DFT results

We ran HSE on Ba3Si2GeO9 (space group R-3m, #166) (remark: doubtful: the cell and its end members may not have kept one structure) and found that its excess enthalpy over a mechanical mixture of R-3m BaSiO3 and R-3m BaGeO3 is 40.98 meV/atom.